Q: What does rev-vdW-DF2 give for (CH₃)₂NNH₂* → CH₃N(CH₂)NH₂* + H* on Ru(0001) precovered with 1.3 dmbd nm⁻² (1.59 nm² cell, dmbd: 2,3-dimethylbutadiene) (remark: this method missed its lab check on clean surfaces' barriers; any barrier to entering the layer is left out)?
A: The transition-state energy relative to the gas-phase reactant is -0.85 eV.

Q: What does LAK on r2SCAN geometries give for an O atom (bonded to 4 In; 3.52 Å from the defect) at an O vacancy holding one H (charge -1; as H on metal; the missing O was bonded to 3 In; nearest metals In at 1.7 Å, In at 1.9 Å, In at 2.2 Å, In at 3.3 Å and In at 3.7 Å) in a-In₂O₃ (remark: such values missed their lab check; a learned potential made the glass; the structure isn't a minimum in HSE06; it may ionize in a larger cell; metals trap two of the electrons, and in HSE06 such forms are almost never as stable as charge +1; the sign means little, as η is near 1)?
A: The ¹⁷O C_Q is 2.63 MHz.

Q: What does r2SCAN on r2SCAN+rVV10 geometries give for the reaction Si-O + HBr → Si-Br + H-O of one molecule with one Si-O bond in Si₄O₅N₂ (amorphous) (bond with min. ETS among those tested) (remark: barely checked against measurements; a learned potential made the glass; probably about 0.2 eV too low, to judge by coupled cluster on molecules)?
A: The ΔE‡ relative to the molecule's lowest minimum beside the bond is 0.36 eV.

Task: estimate the r²SCAN result for the 12 O atoms (those within 4 Å of the defect) at an O vacancy holding one H (charge +1; as H on metal; the missing O was bonded to 3 Ga; nearest metals Ga at 1.7 Å, Ga at 2.0 Å, Ga at 2.3 Å, Ga at 3.3 Å and In at 3.5 Å) in amorphous In-Ga mixed oxide with a molar In-to-Ga ratio of 1:1 (remark: not checked against measurements; a learned potential made the glass; without the cell's charged background, about 0.2 eV higher per unit of positive charge).
Answer: initial-state contribution to the mean oxygen 1s binding-energy shift from the same atoms in the absence of the defect 0.09 eV

Q: What does harmonic transition-state theory on rev-vdW-DF2 give for the dissociation of adsorbed NH₃ into adsorbed NH₂ and H on Mo(321) with 2.4 preadsorbed Cp ligands per nm² (A = 1.67 nm²) (remark: this method missed its lab check on clean surfaces' barriers; the layer has a lower arrangement that the search missed; any barrier to entering the layer is left out)?
A: The log10 of the unblocked reaction probability per gas-surface encounter at 300 °C (no blocking by the layer) is -2.3.

Q: What does r2SCAN on HSE06 geometries give for a B-on-N antisite (BN) in boron nitride in F4̄3m, no. 216 (charge +3, spin 1/2, about C1 symmetry, nucleus: B with 2 N at 1.58 to 1.70 Å and 3 B at 1.67 to 1.87 Å, part of the defect and with the most spin) (remark: this charge is never the stable one; in a test radical the isotropic part was over 25% off the all-electron value)?
A: The ¹¹B Fermi contact term A_iso is 53.0 MHz and the axial part b of the boron-11 hyperfine tensor (where A∥ = a + 2b) is 34.1 MHz.

Task: estimate the ωB97X-D3(BJ) result for the reactant complex of the gas-phase ligand exchange ScH2Br + SiH4 → ScH3 + SiH3Br (singlet).
Answer: scandium–bromine distance for the bond that the reaction cleaves 2.45 Å, Mayer bond order (MBO) of the Sc–Br bond cleaved during the reaction 1.00, silicon–hydrogen distance for the bond that the reaction cleaves 1.51 Å, Mayer bond order (MBO) of the Si–H bond cleaved during the reaction 0.78, separation of the scandium and hydrogen atoms between which the reaction forms a bond 2.21 Å and MBO of the Sc–H bond that forms in the reaction 0.17

Q: What does PBEsol on HSE06 geometries give for a Zr–Na defect pair (Zr_Si–Naᵢ) in α-quartz silicon(IV) oxide (charge 0, spin 1/2, about C1 symmetry, nucleus: O with 2 Si at 1.62 Å, 3.03 Å from the atom with the most spin) (remark: this charge is never the stable one)?
A: The ¹⁷O hyperfine coupling (Axx + Ayy + Azz)/3 is -31.6 MHz, the anisotropic part b of the ¹⁷O hyperfine interaction (A∥ = a_iso + 2b) is -0.54 MHz, the electric quadrupole interaction constant eQV_zz/h of O-17 is -4.85 MHz and the spin density integrated over the atom's Voronoi cell is 0.035 electrons.

Q: What does r2SCAN+rVV10 give for the etch step (*N)2SiF2 + SF4(g) → (*N)SiF3 + *N(SF3) (SF4 breaking the Si-N back bond; once the site has reacted with 1 HF; the site also has a dative bond to *NH2) on β-Si₃N₄(0001) with NH₂ and NH coverages of 6.0 and 6.0 nm⁻² (in-plane cell area of 1.50 nm²)?
A: The zero-point energy term in the adsorption energy of the pre-reaction complex is 0.01 eV and the vibrational zero-point correction to the product energy with respect to the infinitely separated reactants is 0.03 eV.

Q: What does HISS give for a P–vacancy defect pair (PC–VC) in 4H-carborundum (both defects at cubic (k) sites of the C sublattice, net magnetic moment 0 μB when the charge is +3 and 1 μB when it is +2) (remark: the pair isn't bound at some charges; this method missed its lab check)?
A: The (+2/+3) CTL above the VBM is 1.25 eV and the (+2/+3) CTL below the CBM is 2.43 eV.

Task: estimate the HSE06 on r2SCAN+rVV10 geometries result for polar Pca2₁ HfO₂ containing Al on 12.5% of cation sites together with compensating O-site vacancies on 3.12% of O sites (in-plane lattice fixed to the polar phase's (001) plane at +2% biaxial strain, most stable orientation of this phase, one Hf₂₈Al₄O₆₂ special quasirandom structure) (remark: not checked against measurements; a more distorted form of the stress-free polar phase is lower; the best-oriented polar phase is strongly distorted).
Answer: relative energy with respect to the ferroelectric Pca2_1 film -17.1 meV per formula unit

Task: estimate the DD-r2SCAN + one-dimensional multiphonon theory with HSE06 coupling result for a N–vacancy defect pair (NO–VGa) in β-gallium sesquioxide in C2/m, no. 12 (Ga site with 4 O neighbours at a mean 1.84 Å and O site with 3 Ga neighbours at a mean 1.91 Å, magnetic moment 1 μ_B at q = +3 and 0 μ_B at q = +2, metastable configuration at q = +2) (remark: one charge is never the lowest (negative U); the same atoms are lower as another defect; it has rearranged away from the named sites; near or past the s-wave limit, so it only shows fast capture; such values missed their lab check badly, and real capture can be far faster).
Answer: electron capture cross-section σn at 300 K via direct multiphonon emission, defect charge q = +3 before capture 1.2e-13 cm²

Task: estimate the HSE06 result for an In–Se defect pair (InSi–SeSi) in diamond cubic elemental silicon (charge 0, spin 1/2, about C3v symmetry, nucleus: Si with 4 Si at 2.36 Å, 4.49 Å from the atom with the most spin, mean of 3 alike) (remark: probably depends on the cell's size; the isotropic part lacks core polarization).
Answer: Si-29 contact hyperfine constant -9.21 MHz and ²⁹Si dipolar hyperfine coupling T (A∥ = a_iso + 2T) 0.05 MHz

Task: estimate the PBEsol result for aluminium arsenide in F4̄3m, no. 216 ((110)[001] shear loading, all other σij = 0).
Answer: τ_true(γ = 21%) 10.8 GPa, τ_true(γ = 24.5%) 12.3 GPa, τ_true(γ = 26.2%) 13.0 GPa and τ_true(γ = 26.7%) 13.1 GPa

Task: estimate the r2SCAN+rVV10 result for Ca and Ti co-doped wurtzite GaN (8.33% and 8.33% of cation sites, respectively) ((0001) thin film under 0% biaxial strain, one quasirandom Ga₄₀Ca₄Ti₄N₄₈ supercell) (remark: not checked against measurements).
Answer: longitudinal acoustic velocity along c (open circuit) 7.55 km/s

Q: What does r2SCAN+rVV10 give for a free-standing (100) slab of nonpolar orthorhombic (Pbcn) HfO₂ with 6 cation layers (Miller indices referred to a 4.9 × 5.7 × 5.2 Å cell, under -3% biaxial strain, clean surfaces) (remark: this method missed its lab check; it may have no barrier to the lower form; only metastable)?
A: The Δd_1,2/d_bulk (cation layers counted from the higher-vacuum-level face) is 7.3 %, the Δd_2,3/d_bulk (cation layers counted from the higher-vacuum-level face) is -0.7 %, the Δd_3,4/d_bulk (cation layers counted from the higher-vacuum-level face) is -0.3 %, the Δd_4,5/d_bulk (cation layers counted from the higher-vacuum-level face) is 3.7 % and the Δd_5,6/d_bulk (cation layers counted from the higher-vacuum-level face) is -12.6 %.

Task: estimate the LAK on r2SCAN geometries result for an In atom (neighbours O at 2.13, 2.15, 2.16, 2.17, 2.18 and 2.42 Å; nearest metal Ga at 2.86 Å; 5.12 Å from the defect) at an O vacancy with one H 3.4 Å away (charge 0; as H on metal; the missing O was bonded to 1 Ga and 3 Zn; the metals nearest to the vacant site are Zn at 1.7 Å, Ga at 1.8 Å, Zn at 2.0 Å, In at 3.2 Å and Ga at 3.5 Å) in amorphous mixed oxide of indium, gallium and zinc in the atomic proportions 3:2:1 (remark: a learned potential made the glass; this form is never the stable one in HSE06).
Answer: local s spin magnetization inside the PAW sphere 0.002 electrons, atomic p spin population (PAW sphere) 0.003 electrons and d spin density integrated over the atom's PAW sphere 0.002 electrons

Task: estimate the r²SCAN result for an O atom (neighbours Zn at 1.98 Å (which has 4 O), Zn at 2.02 Å (4 O), Zn at 2.10 Å (3 O), Zn at 2.16 Å (4 O), Zn at 2.30 Å (4 O); 2.86 Å from the defect) at an O vacancy (charge 0; the missing O was bonded to 4 Zn; nearest metals Zn at 1.5 Å, Zn at 1.5 Å, Zn at 1.9 Å, Zn at 2.4 Å and Zn at 3.4 Å) in amorphous Ga-Zn oxide (Ga:Zn = 1:5) (remark: such values missed their lab check; a learned potential made the glass).
Answer: ¹⁷O C_Q -1.72 MHz and EFG asymmetry parameter η 0.74

Task: estimate the r²SCAN result for Sb_Sn-doped Zn₂SnO₄ (P₄₁₂₂) at 6.25% Sn-site occupancy, 7.7×10²⁰ cm⁻³ (without spin-orbit coupling, periodic arrangement of neutral dopant atoms, undoped bulk r2SCAN cell dimensions) (remark: the same calculation in HSE06 missed its lab check).
Answer: Fermi level with the valence band maximum set to zero 2.904 eV, increase in the optical absorption threshold energy 0.894 eV, m*_opt (electrons) 0.400 m_0 and plasma energy Ep without background dielectric screening 1.63 eV

Task: estimate the transition-state theory on ωB97M-V//r2SCAN+rVV10 result for the reaction AsH3(g) → AsH2* + H* (dissociative adsorption; AsH2 goes to the In atom and H to the P atom) at two bonded surface atoms (bare In and bare P) on clean InP(111)A-(2×2) surface (surface supercell of 1.80 nm²) (remark: r2SCAN+rVV10 missed its lab check on barriers).
Answer: log10 of the number of barrier crossings per second per free site from the gas at 1 Torr, 400 °C -3.4, log10 of the number of barrier crossings per second per free site from the gas at 1 Torr, 550 °C -2.3, log10 of the number of barrier crossings per second per free site from the gas at 1 Torr, 700 °C -1.4, log10 k_ads→TS (k in s⁻¹) at 400 °C 3.8, log10 k_ads→TS (k in s⁻¹) at 550 °C 5.3 and log10 k_ads→TS (k in s⁻¹) at 700 °C 6.4

Q: What does HSE06 give for a Ca–N defect pair (CaY–NO) in bixbyite yttrium sesquioxide (charge -1, spin 1/2, on the Y site with 6 O at a mean 2.28 Å, about C1 symmetry, nucleus: O with 3 Y at 2.21 to 2.27 Å and 1 Ca at 2.38 Å, 3.05 Å from the atom with the most spin)?
A: The PAW-sphere p spin population of the atom is 0.013 electrons.

Q: What does RPBE//r2SCAN+rVV10 give for the reaction Zr(DME)* + 4 F* → ZrF4(DME)(g) (DME = 1,2-dimethoxyethane) at the added Zr atom (originally bonded to 6 F) on β-ZrF₄(100) with one extra ZrF₄ unit (cell area 1.54 nm²) (remark: not checked against measurements)?
A: The E_des of the etch product is -0.31 eV.

Task: estimate the r2SCAN+rVV10//rev-vdW-DF2 result for layer of F adatoms on the Al-terminated (101̄1) surface of Ni₂Al₃ (A = 1.21 nm²) (remark: not checked against measurements; the surface itself rearranges; at best metastable in rev-vdW-DF2; may be far too high, as forms that rebuild the surface were set aside).
Answer: mean energy of formation per adsorbate from F₂(g) at 16.5 per nm² -4.75 eV

Task: estimate the HSE06 (partly with r2SCAN force constants) + T-matrix result for a Ga atom occupying a Zr lattice site (GaZr) in monoclinic zirconium(IV) oxide (in the q = -1 charge state) (remark: not checked against measurements; the defect's scattering is probably a little low; a charged defect's resonance can depend on the cell's size; the host's anharmonic force constants fit less well than usual).
Answer: first (lowest) phonon-scattering resonance frequency, from phase shifts, whether sharp or broad 3.0 THz

Task: estimate the G0W0@ωB97X-D3(BJ)//ωB97X-D3(BJ) result for gaseous GeMe3(OAc) (name: (acetato)trimethylgermane).
Answer: EB of occupied level 1 (numbered from the HOMO, degenerate levels grouped) 10.2 eV, EB of occupied level 2 (numbered from the HOMO, degenerate levels grouped) 10.6 eV, EB of occupied level 3 (numbered from the HOMO, degenerate levels grouped) 10.8 eV, EB of occupied level 4 (numbered from the HOMO, degenerate levels grouped) 11.5 eV, EB of occupied level 5 (numbered from the HOMO, degenerate levels grouped) 11.8 eV and EB of occupied level 6 (numbered from the HOMO, degenerate levels grouped) 13.5 eV

Q: What does rev-vdW-DF2 on r2SCAN+rVV10 geometries give for one H atom on free-standing monolayer h-BN with a single B vacancy whose 3 rim atoms are replaced by O (at the penetration transition state)?
A: The net spin moment is 1 Bohr magnetons.

Q: What does r2SCAN+rVV10 give for one O₂ molecule on free-standing single-layer 1H-MoS₂ with two S atoms removed, one from each face, from the closest possible pair of sites (at its physisorption site) (remark: the molecule can also react with the sheet)?
A: The computed zone-center energy gap in a periodic sheet of 79 atoms is 1.18 eV.

Task: estimate the r2SCAN+rVV10 on rev-vdW-DF2 geometries result for an ordered monolayer of the carboxylic acid C5H10O2 (R-COOH → RCOO* + ½ H2, R = butyl) on unmodified niobium (110) (3.72 molecules/nm², 2 per cell) (remark: this kind of calculation missed its lab check; such changes were mostly too negative; a carboxylate has bent over, and binds through its carbon too).
Answer: work function difference (coated minus uncoated) -1.18 eV

Task: estimate the transition-state theory on r2SCAN+rVV10 result for the Cl monomer on monolayer MoSe₂ (remark: this method missed its lab check on barriers).
Answer: surface-diffusion hop rate per path, lowest-barrier direction, 25 °C 2.6e+08 s⁻¹, surface-diffusion hop rate per path, lowest-barrier direction, 100 °C 1.3e+09 s⁻¹, surface-diffusion hop rate per path, lowest-barrier direction, 250 °C 8.2e+09 s⁻¹ and surface-diffusion hop rate per path, lowest-barrier direction, 400 °C 2.3e+10 s⁻¹

Task: estimate the r2SCAN+rVV10 result for wurtzite-phase AlN in which 25% of the cations are replaced by magnesium and 25% by zirconium, with every second basal cation layer left undoped (relaxed lattice, Al₂₄Mg₁₂Zr₁₂N₄₈ simulation cell).
Answer: volume per cation 24.36 Å^3, c-to-a ratio 1.563 and average internal cell parameter u, in units of c 0.3885

Q: What does r2SCAN+rVV10 give for the reaction Mn* + 2 Cl* + N2H4(g) → Mn vacancy + MnCl2(N2H4)(g) at a top Mn atom (originally bonded to 5 Cl) on MnCl₂(101̄4) surface (cell area 1.58 nm²) (remark: not checked against measurements)?
A: The ΔE_rxn per atom removed (overall reaction) is 1.65 eV.

Q: What does ωB97M-V/SMD//B3LYP-D4 give for TS1 for Si–O bond cleavage in Si(OH)F₂-OSiH₃ (SiO₂ cluster model) by aqueous OH⁻ (1 further explicit water, etchant at 1 mol/L, associative path; at this point: Si-O forms and 2 H transfers)?
A: The Wiberg bond index of the Si–O bond to the leaving group is 0.68, the intrinsic atomic orbital partial charge on the central silicon atom is 1.96 e, the IAO charge on the leaving O is -1.03 e and the Wiberg bond index of the forming Si–O bond is 0.27.